Simulation summary

Q: What does HSE06 on r2SCAN geometries give for a Zn atom (bonded to 4 O; 2.74 Å from the defect) at an O vacancy (charge +2; the missing O was bonded to 1 In and 2 Ga; nearest metals In at 2.4 Å, Ga at 2.4 Å, Zn at 2.7 Å, Zn at 2.8 Å and Zn at 3.0 Å) in amorphous phase of In-Ga-Zn-O with 1:2:1 cation stoichiometry (remark: such values missed their lab check; a learned potential made the glass)?
A: The QCC C_Q for Zn-67 is 14.2 MHz.

Q: What does LDA + Kubo-Greenwood on PBEsol geometries give for Cr$_{3}$Si (amorphous) (melt-quenched, ferromagnetic initial moments, static lattice) (remark: the same calculation in PBEsol missed its lab check on glasses; from only one cell; a learned potential made the glass)?
A: The spin-resolved residual resistivity, spin parallel to the initial moments is 280 uOhm cm and the ρ$_{res}$ of the spin channel opposite to the starting moments alone is 280 uOhm cm.

Q: What does LAK on r2SCAN geometries give for Mg-substituted SiGe (F-43m, 3.12% Mg occupancy on the Ge site, 7.3×10²⁰ cm⁻³) (ordered alloy supercell, periodic charge-neutral doping, pristine r2SCAN lattice constants, SOC not included) (remark: not checked against measurements; its carriers are neither clearly free nor bound; the valence band edge is ill-defined)?
A: The calculated mean height above the valence band edge of the minority-spin impurity band in the forbidden gap is 0.17 eV, the calculated minority-spin in-gap impurity band minimum (energy above the VBM) is 0.05 eV, the calculated in-gap impurity band (IB) upper edge for minority spin (VBM = 0) is 0.40 eV, the fractional occupancy of the in-gap impurity band in the minority-spin channel is 14 %, the Mg character of the minority-spin in-gap impurity band is 5 % and the total projected weight on Mg's neighbors of the in-gap impurity states in the minority spin channel is 31 %.

Task: estimate the r2SCAN on HSE06 geometries result for the $\mathrm{Mg_{Ti}}$–$\mathrm{Al_{Ti}}$ center in rutile TiO$_{2}$ (charge 0, spin 1/2, about C1 symmetry, nucleus: O with 1 O at 1.33 Å, 1 Al at 1.94 Å, 1 Mg at 2.29 Å and 1 Ti at 2.63 Å, 1.33 Å from the atom with the most spin) (remark: a lower, rearranged state exists; in a test radical the isotropic part was over 25% off the all-electron value).
Answer: isotropic hyperfine interaction with the oxygen-17 nucleus -57.5 MHz and anisotropic ¹⁷O hyperfine coupling constant b (A∥ = a + 2b) -72.8 MHz